Computed values

At the DD-PBE0 on HSE06 geometries level, a pair made of Zn on the Sn site and a vacancy on the O sublattice in rutile stannic oxide (P42/mnm, No. 136) (charge +1, spin 1/2, about Cs symmetry, nucleus: Sn with 6 O at 2.02 to 2.15 Å, 2.15 Å from the atom with the most spin) (remark: the isotropic part lacks core polarization) shows an isotropic ¹¹⁹Sn hyperfine coupling constant A_iso of 144 MHz and a ¹¹⁹Sn dipolar hyperfine coupling T (A∥ = a_iso + 2T) of 5.56 MHz.